Crystal & System & Functional & Remark & Core-level Ni 2p3/2 binding energy (from the Fermi level, calibrated to one measured line) [eV] & Core-level Ni 2p3/2 binding-energy shift (relative to the substrate's own line) [eV] & Initial-state part of the Ni 2p3/2 shift (relative to the substrate's own line) [eV] & Final-state (screening) part of the Ni 2p3/2 shift (relative to the substrate's own line) [eV] \\
\hline
bare NiAl(110) & surface Ni atom (bonded to H, 6 Al and 4 Ni; 0.2 Å below the adsorbate-free surface's top heavy atom; one of 2 alike) beside reacted HI (split into I (on Al and Ni) and H (on Ni)), coverage 1.08 per nm² & r²SCAN ΔSCF on r²SCAN+rVV10 geometries & its lab check passed, but had no case like this; other products may be lower & 852.80 & -0.07 & -0.09 & 0.02 \\